DFT results

Within GGA-PBEsol, the scandium zirconium nitride ScZrN2 (Cmmm) is found to have a theoretical band gap of 0.0 eV.
Within r²SCAN, Ti2GeO6 (Ibam) is found to have a depth of the self-trapped electron's level of 1.55 eV, an electron self-trapping energy of 0.53 eV and a self-trapping energy of an electron on a metal or metalloid of 0.53 eV.